Simulation summary

Compound	Theory	Boundary energy [J/m²]	Segregation energy [eV per solute]	Segregation energy of the least bound solute [eV]
Σ5(310) Pt boundary containing Bi solute	PBE	-0.225	-1.72	-1.72